First-principles data

1. amorphous In-Ga oxide (In:Ga = 1:1), In atom (bonded to 6 O at 2.10 to 2.32 Å), defect-free, quenched sample 1: LAK on r²SCAN geometries (remark: such values missed their lab check, which had only other elements; a learned potential made the glass) quadrupole coupling C_Q of ¹¹⁵In 247 MHz
2. the aqueous cleavage of the Hf-O bond of Hf(OH)3-OAl(OH)2(H2O) (a cluster model of doped or mixed HfO2) by water, 3 further explicit waters, in pure water, hydrolysis: ωB97M-V/SMD//B3LYP-D4 (remark: this method missed its lab check; the metal has fewer neighbors than in many solids, so may react far more easily than its film; the metal may hold too few waters; ωB97M-V's barriers on metals are below measured ones; forms with a further bridge, which can be much lower, were left out) gas-phase electronic part of the Gibbs energy barrier at 25 °C 83.6 kJ/mol, continuum solvation part of the Gibbs energy barrier at 25 °C -25.6 kJ/mol, zero-point part of the Gibbs energy barrier at 25 °C 1.4 kJ/mol, thermal enthalpy part of the Gibbs energy barrier at 25 °C -4.7 kJ/mol, entropic (-TΔS) part of the Gibbs energy barrier at 25 °C 9.7 kJ/mol
3. reaction TiBr4* + AlH2* → AlH2Br* + TiBr3* on the Al-terminated Al3Ti(110) surface: RPBE//rev-vdW-DF2 (remark: this method puts whole depositions too far uphill; the program warned about an electronic state) reaction energy (each species adsorbed separately) -0.26 eV
4. gaseous TaHF2⁺, doublet, cation of: difluorohydridotantalum: ωB97X-D3(BJ) harmonic wavenumber (mode 1 of 6 in ascending order) 158 cm-1, harmonic wavenumber (mode 2 of 6 in ascending order) 328 cm-1, harmonic wavenumber (mode 3 of 6 in ascending order) 610 cm-1, harmonic wavenumber (mode 4 of 6 in ascending order) 792 cm-1, harmonic wavenumber (mode 5 of 6 in ascending order) 798 cm-1, harmonic wavenumber (mode 6 of 6 in ascending order) 2038 cm-1
5. amorphous Al2O3 with 7.2 OH/nm², tetrakis(dimethylamido)hafnium adsorbed on a full inhibitor layer of acetylacetone (enol) (bound by Hacac + OH* → C5H7O2* + H2O; 3.6 per nm²), less one molecule per cell,, supercell area 1.11 nm², p_gas = 10 Pa: transition-state theory on ωB97M-V//r²SCAN+rVV10 (remark: not checked against measurements; one patch of a glass that a learned potential made; the slab has a lower form; with estimated vibrations) log10 of the equilibrium fractional coverage by the intact molecule, ignoring reactions (250 °C) -6.8
6. bond scission of adsorbed SiF(CH3)2 that gives Si(CH3)2* and F* on iridium (111): r²SCAN+rVV10//rev-vdW-DF2 (remark: the same calculation in rev-vdW-DF2 missed its lab check) activation barrier from the adsorbed reactant 1.29 eV
7. Mo(HI)N on Mo/N-terminated β-Mo2N(001): rev-vdW-DF2 shortest bond from adsorbate Mo to surface Mo 2.43 Å, shortest bond from adsorbate N to surface Mo 2.09 Å, Mo-I bond length within the adsorbate 2.78 Å, I-H bond length within the adsorbate 1.70 Å, Mo-N bond length within the adsorbate 1.82 Å
8. (2×2) reconstruction of clean GaAs(111)B, neutral Zn atom on Ga's site, 1.66 nm² supercell: RPBE//r²SCAN+rVV10 (remark: r2SCAN+rVV10 missed its lab check; may include the trapping of the dopant's carrier) segregation energy from the sixth atomic layer to the second atomic layer (negative if favourable) 0.37 eV, segregation energy from the sixth atomic layer to the fourth atomic layer (negative if favourable) -0.02 eV
9. Al2O3 on As-terminated In0.5Ga0.5As(001), In atom (bonded to 3 As at 2.55 to 2.56 Å; 4.2 Å from the defect's centre; 5.7 Å into the In0.5Ga0.5As from the interface) at O on As's site with added H (charge +2; 3.0 Å into the In0.5Ga0.5As from the interface) in a stack: HSE06 ΔSCF (remark: atoms' shifts narrowly missed their lab check; one small model of the interface; the alloy is an ordered stand-in) core-level In 3d binding-energy shift (relative to the same atom without the defect) 0.88 eV
10. gaseous WCl3(NH2), name: amidotrichlorotungsten: ωB97M-V//ωB97X-D3(BJ) (remark: the singlet is spin-contaminated, so the true gap is probably about twice this) electronic energy of the singlet relative to the triplet 0.24 eV
11. zinc blende silicon carbide, Mn interstitial migration, path: the lowest for long-range travel, charge +2: r2SCAN (remark: not checked against measurements) migration barrier 2.58 eV, migration volume (positive if pressure raises the barrier) 3.1 Å³, slope of the migration barrier with tensile biaxial strain in the (001) plane -59 meV/%, slope of the migration barrier with tensile strain under uniaxial stress along [110] (minimum over orientations) -82 meV/%, slope of the migration barrier with tensile strain under uniaxial stress along [110] (maximum over orientations) 20 meV/%
12. La-doped t-HfO2 (P42/nmc, 6.25% cation substitution, 1.56% of O sites vacant for charge compensation, dopants filling successive cation planes normal to the polar-phase c axis), Hf30La2O63 supercell, zero stress: r²SCAN+rVV10 (remark: the tetragonal cell is distorted, and is tetragonal only on average) mean Bader charge of La 2.16 e, mean Bader charge of Hf 2.73 e, mean Bader charge of O -1.37 e